DFT results

crystal & symmetry & theory & remark & ΔHf [eV per atom] \\
\hline
Ni₅CoSi₃ & Amm2 & OFR2 & doubtful: it includes the strain energy of another functional's geometry & -0.50 \\